Simulation summary

formula & space group & functional & magnetic moment at the Ru site [μ_B] & magnetic moment at the W site [μ_B] \\
\hline
cubic Ru$_{2}$WGa intermetallic & Fm$\bar{3}$m & r2SCAN & 0.25 & 0.11 \\